| Compound | Space group | Functional | Result |
|---|---|---|---|
| SrAg$_4$Al$_6$ | #187 | r2SCAN | theoretical energy band gap 0.00 eV |
| PbGa2PaBr8 | P2/m | r²SCAN+rVV10 | electron effective mass m$_n$* (density of states) 5.5 m0; effective density of states at the conduction band edge at 300 K 3.3e+20 per cm³; energy distance to the next-lowest conduction band with the same spin orientation 0.00 eV; separation between E$_c$↑ and E$_c$↓ 0.36 eV; density of states effective mass of holes 18 m0; effective valence band density of states (300 K) 1.9e+21 per cm³ |
| Fr$_2$KGa$_3$F$_{12}$ | #166 | r²SCAN shifted to the HSE06 gap | E$_{onset}$ (direct absorption, α = 1/μm) 8.09 eV; theoretical absorption threshold measured from the band-gap energy 0.22 eV; E$_{onset}$ (direct absorption, α = 10/μm) 8.89 eV; direct absorption coefficient at 589 nm 0.00 per μm; ideal solar cell efficiency for a 0.5 μm thick absorber with direct absorption only 0.0 % |
| hexagonal lanthanum(III) oxide | - | r2SCAN | in-plane (ab) hole effective mass 4.4 m0; hole effective mass along c 1.3 m0 |